formula, symmetry, theory, volume [Å³ per atom]
Co₂NiSn₂S₂, "C2/m, no. 12", MACE-MPA-0 (machine-learned potential), 15.8